Simulation summary

Cm4Po3S4 (C2/m) | r2SCAN+rVV10 shifted to the HSE06 gap | direct contribution to the absorption coefficient at 589 nm 26 per μm
Gd4TiO4Se4 (C2/m) | r2SCAN shifted to the HSE06 gap | direct contribution to the absorption coefficient at 589 nm 10 per μm
Au2SeS (Cm) | r2SCAN+rVV10 shifted to the HSE06 gap | direct contribution to the absorption coefficient at 589 nm 29 per μm
SrTaO2N (Ima2) | r2SCAN shifted to the HSE06 gap | direct contribution to the absorption coefficient at 589 nm 6.5 per μm
HgGeF3 (P-1) | r2SCAN+rVV10 shifted to the HSE06 gap | direct contribution to the absorption coefficient at 589 nm 27 per μm
MgVN2 (P2/c) | r2SCAN shifted to the HSE06 gap | direct contribution to the absorption coefficient at 589 nm 30 per μm
Rb2CuBrF6 (I4/mmm) | r2SCAN shifted to the HSE06 gap | direct contribution to the absorption coefficient at 589 nm 40 per μm
LiMn2O2(SO4)2 (P1) | r2SCAN+U shifted to the HSE06 gap | direct contribution to the absorption coefficient at 589 nm 31 per μm | ideal solar conversion efficiency of a 0.5 micron thick PV cell without phonon-assisted absorption 30.0 %
Mn2Ge2O7 (C2/m) | r2SCAN+U shifted to the HSE06 gap | direct contribution to the absorption coefficient at 589 nm 12 per μm
SrBiS2F (P4/nmm) | r2SCAN+rVV10 shifted to the HSE06 gap | direct contribution to the absorption coefficient at 589 nm 26 per μm
LaAg2MnCl8 (P-1) | r2SCAN+U+rVV10 shifted to the HSE06 gap | direct contribution to the absorption coefficient at 589 nm 8.6 per μm
PtSe2Cl2 (C2/m) | r2SCAN+rVV10 shifted to the HSE06 gap | direct contribution to the absorption coefficient at 589 nm 20 per μm